DFT results

- MgHfPd2 (Fm-3m), +1% biaxial strain in the (111) plane: PBEsol calculated bandgap energy 0.00 eV
- Hg1 S1 Te4 Zn4 (R3m), +0.5% uniaxial strain along [1-100]: HSE06 calculated bandgap energy 0.69 eV
- CaZr2Ir2 (I4/mmm): HSE06 calculated bandgap energy 0.00 eV
- C1 In1 La1 N2 O2 (P3m1), on the lattice of LaYCN2O2: HSE06 calculated bandgap energy 3.23 eV